Calculated properties

Formula  Symmetry  System  Functional  Remark  Vacuum work function [eV]
MgAl2B6  -  (10-10) film, about 14 Å thick ({11-20} on the underlying hexagonal axes), with Sn for the outermost Al  SG4  doubtful  3.78
(110) TaCu2Zn3 surface  P4/mmm  8.0 Å film  HSE06 hybrid DFT  -  4.33
MnPdTe2  R3m  sheet, 2 layers  rVV10  doubtful  4.89
(11-20) TiTa2Mo6 surface  P-31m  7.7 Å film  r2SCAN meta-GGA  -  4.01
Pd2AgCuIn  R3m  (11-20) surface, 4.3 Å film  r2SCAN meta-GGA  -  4.39
(001) Ti2TaGe6 surface  C222  13.5 Å film  rev-vdW-DF2  -  4.08
Pt2Cu  -  film with its surfaces parallel to the (001) planes, about 11 Å thick  DFT (PBEsol)  -  5.80
RhO2  Pa-3  (111) surface, 8.3 Å film  HSE06 hybrid DFT  -  7.09